PET-MAD (a learned potential) predicts that a Σ3(111) grain boundary in Cu with O in hole 1 and O for its roomy atom and its tight atom taken out, in a 6-fold cell has an average segregation energy per defect of -0.292 eV, a grain boundary energy per unit area of 0.18 J/m2 and an excess volume of 0.713 angstrom. kinetic Monte Carlo on BEEF-vdW (Quantum ESPRESSO, lattice side: 16, runs: 6) predicts that atomic oxygen on the Rh(111) surface following a 6 L O2 exposure at 450 K has an oxygen coverage of 0.40 ML. HSE06 + spin-orbit coupling predicts that As for Si in plane 1 (site 3, with 4 Ti and 3 Si as neighbours) at a contact of amorphous Ti0.62Si0.38 on Si, sample 2 has an E_seg relative to the bulk of -0.887 eV and an electron barrier height shift of -0.101 eV. LDA (VASP) gives a Σ19(331) grain boundary in Co with substitutional C at the loose site an average segregation energy per defect of -0.313 eV and a grain boundary energy per unit area of 1.11 J/m2. r2SCAN (our DFT code, relaxing) gives a (10-13) GB in Ru with O substituting for Ru at the site of large Voronoi volume an average segregation energy per defect of -0.226 eV, an excess volume of 0.778 angstrom and a resistance-area product of 0.747 fΩ m². r2SCAN (our DFT code, on VASP's structure) predicts that B substituting for Si in plane 3 (site 1, 4 Si neighbors) at the a-Ti0.50Si0.50/Si interface, sample 26 has an E_seg relative to the bulk of -0.904 eV and an electron barrier height shift of 0.326 eV. PET-MAD (a learned potential) predicts that oxygen on Sc(0001) at -4.5% strain has an E_ads(O) at 1/4 ML of -7.43 eV, a differential O adsorption energy from 1/4 to 1/2 ML of -7.09 eV, a differential Ead of O (θ from 1/2 to 1 ML) of -7.07 eV and a frequency of the oxygen vibration normal to the surface at 1/4 ML coverage of 423 cm-1. PET-MAD (a learned potential) gives Si hopping along Si⁴⁺-O-Si⁴⁺ in amorphous SiO2, model B (across 27: Si-O-Si 137°) a final-state energy relative to the initial state of the hop of -0.0494 eV and a diffusion barrier of 0.841 eV. the mean of r2SCAN and BEEF-vdW gives atomic oxygen on the W(110) surface following a 300 L O2 exposure at 600 K a differential E_ads(O) at final coverage of -3.38 eV and a mean adsorption energy of oxygen of -3.85 eV. PET-MAD (a learned potential) predicts that thallium diffusing along Si³⁺–O–Si⁴⁺ bridge 33 (bond angle 149°) in SiO2/Si(111) interface model A strained by -3.8% has a defect formation energy relative to the atom in c-Si of -2.35 eV and a final-state energy relative to the initial state of the hop of 8.20 eV. PET-MAD (a learned potential) predicts that O2 on a monolayer of Cd on W(110), with oxygen at 1/4 ML has an E_act (O2 diss.) of 0.00 eV and a dissociative adsorption energy of O2 of -5.28 eV. HSE06 + spin-orbit coupling gives P for Si in plane 1 (site 3, with 2 Ti, 1 Ge and 2 Si as neighbours) at a contact of amorphous Ti0.62(Si,Ge)0.38 on Si0.5Ge0.5, sample 1 an E_seg relative to the bulk of -1.39 eV and an electron barrier height shift of -0.205 eV. r2SCAN (our DFT code, relaxing) predicts that a (10-11) grain boundary in Ru with C in hole 1 and C in hole 3 has an average segregation energy per defect of -0.379 eV, a grain boundary energy per unit area of -0.329 J/m2, an excess volume of 1.04 angstrom and a resistance-area product of 0.9585 fΩ m². DFT (r2SCAN) gives the Ru (10-14) GB with V_Ru (tight site) an average segregation energy per defect of -2.17 eV, a grain boundary energy per unit area of 2.19 J/m2, an excess volume of 0.288 angstrom and a resistance-area product of 0.6218 fΩ m². a tunnelling model on r2SCAN (VASP, relaxed) gives P substituting for Si in plane 4 (site 1, 4 Si neighbors) at the a-Ti0.50Si0.50/Si interface, sample 11 a log₁₀ of contact resistivity ρc in Ω-cm² of -9.45. PET-MAD (a learned potential) gives a Σ9(221) grain boundary in Mo, second form, with its roomy atom taken out and S for its tight atom an average segregation energy per defect of -2.57 eV and an excess volume of 0.539 angstrom. BEEF-vdW (Quantum ESPRESSO) gives oxygen on a monolayer of Ir on Rh on Ir(111) (remark: may be unconverged) a work function shift at 1/4 ML coverage of 0.46 eV. r2SCAN (VASP, relaxed, force limit: 0.01, spin orbit: False) predicts that Sn substituting for Si in atomic plane 3 of the interface between amorphous Ti0.50(Si,Ge)0.50 and Si0.5Ge0.5 (site 1, coordinated by 2 Ge and 2 Si, sample 15) has an E_seg relative to the bulk of 0.0411 eV, an electron barrier height shift of -0.0332 eV and a change in volume relative to the undoped structure of 7.48 Å³. HSE06 (CP2K, on relaxed structures) gives O hopping along Si⁰-Si²⁺-O at a thick Si(001)/SiO2 interface, model D (entry 16: Si-Si 2.31 Å, Si-O-Si 132°) a defect formation energy relative to the atom in c-Si of -0.576 eV and a final-state energy relative to the initial state of the hop of 5.25 eV. PET-MAD (a learned potential, unrelaxed) predicts that Sb substituting for Ge in plane 1 at the interface of amorphous Ti0.62(Si,Ge)0.38 on Si0.5Ge0.5 (site 2, with 1 Ti, 1 Ge and 2 Si neighbors, sample 2) has an E_seg relative to the bulk of -0.742 eV. r2SCAN (CP2K, on a learned potential's structure, mesh ang: 40, transmission mesh ang: 240) gives a (10-11) grain boundary in Ru with S in hole 2 a resistance-area product of 0.6896 fΩ m². PET-MAD (a learned potential) predicts that Pt migration along O-Si⁴⁺-O at the Si(001)/SiO2 interface under -3.0% strain (model A, around site 16, Si-O-Si angles 140° and 162°) has a defect formation energy relative to the atom in c-Si of 3.11 eV and a diffusion barrier of 3.02 eV. a tunnelling model on r2SCAN (VASP, relaxed) predicts that B for Si in plane 3 (site 3, with 4 Si as neighbours) at a contact of amorphous Ti0.50(Si,Ge)0.50 on Si0.5Ge0.5, wide sample 6 has a log₁₀ of contact resistivity ρc in Ω-cm² of -9.29. LDA (CP2K, on a learned potential's structure) gives the Rh Σ5(210) grain boundary with F at interstitial site 1 a resistance-area product of 0.4889 fΩ m². HSE06 + spin-orbit coupling gives In substituting for Si in plane 4 (site 2, 4 Si neighbors) at the a-Ti0.50Si0.50/Si interface, sample 3 an E_seg relative to the bulk of -1.01 eV and an electron barrier height shift of 0.640 eV. r2SCAN (our DFT code, relaxing) gives Cu Σ3(111) with C_i at GB site 1 an average segregation energy per defect of 0.74 eV, a grain boundary energy per unit area of 2.16 J/m2, an excess volume of 0.930 angstrom and a resistance-area product of 0.8524 fΩ m². PET-MAD (a learned potential) predicts that B hopping along Se(for O)-Si⁴⁺-O at a Si(001)/SiO2 interface, model B (around 27: Si-O-Si 153° and 144°) has a final-state energy relative to the initial state of the hop of 1.48 eV and a diffusion barrier of 2.57 eV. PET-MAD (a learned potential, unrelaxed) predicts that S for Ge in plane 1 (site 3, with 1 Ge and 3 Si as neighbours) at a contact of amorphous Ti0.50(Si,Ge)0.50 on Si0.5Ge0.5, sample 15 has an E_seg relative to the bulk of -0.831 eV. r2SCAN (our DFT code, relaxing) predicts that a Σ5 twist (100) grain boundary in Cu with S in hole 1 and S for its tight atom has an average segregation energy per defect of -0.487 eV, a grain boundary energy per unit area of 0.376 J/m2 and an excess volume of 1.06 angstrom. PET-MAD (a learned potential) gives O/Re/W/Re(0001) an E_ads(O) at 1/4 ML of -5.08 eV, a differential O adsorption energy from 1/4 to 1/2 ML of -4.82 eV, a differential Ead of O (θ from 1/2 to 1 ML) of -3.86 eV and a frequency of the oxygen vibration normal to the surface at 1/4 ML coverage of 536 cm-1. DFT (r2SCAN) predicts that P substituting for Si in plane 5 (site 1, 4 Si neighbors) at the a-Co0.50Si0.50/Si interface, sample 1 has a change in volume relative to the undoped structure of -1.66 Å³, an energy change remaining after removal of the dopant of 0.00066 eV and an absolute residual volume change after dopant removal of 0.12 Å³. CCSD(T) at the basis limit predicts that the insertion of BF into H3Si-NH2 has a prereactive complex binding energy of 1.95 kJ/mol, an insertion TS energy relative to isolated reactants of 29.37 kJ/mol and a reaction energy ΔE of -253.77 kJ/mol.